With MACE-MPA-0 (machine-learned potential), we obtain for Ge3Si5 [R3m] a formation energy of 0.00 eV per atom.